Simulation summary

| crystal | space group | system | theory | calculated electronic band gap [eV] |
|---|---|---|---|---|
| SrNiPdSi | P-6m2, hexagonal | - | BEEF-vdW | 0.00 |
| SrO2 | I4/mmm | -1% uniaxial strain along [100] | r2SCANh | 4.31 |
| NaHSe | P21/m, monoclinic | - | TASK | 4.60 |
| Cd3S2Te | Cm | +1.5% biaxial strain in the (001) plane | DFT-HSE06 | 1.40 |
| Nb3AlN2 | P63/mmc, hexagonal | ε_biax = -1% in the (0001) plane | HISS | 0.00 |
| CsAlSe2 | Immm | at 8 GPa | M06-HF | 7.92 |
| Fe3Co6Ni2Pd4 | Cm, monoclinic | Cm chemical order, 33% hetero-pairs | HSEsol | 0.00 |
| TiMnAu4Zn2 | P4/mmm, tetragonal | - | DFT-PBEsol | 0.00 |
| Al4Se4TeS | Pmm2, orthorhombic | +3% equibiaxial strain in (100), other strain components zero | GW (G0W0 from r2SCAN) | 3.76 |
| Na2Hg2CaBi2 | R-3m, rhombohedral | ε_biax = +1% in the (0001) plane | r2SCAN+SOC | 0.00 |
| CrPO4 | Cmcm, orthorhombic | P = 15 GPa | DFT-HSE06 | 3.88 |
| LiCrTe2 | R-3m, rhombohedral | - | DFT-HSE06 | 0.37 |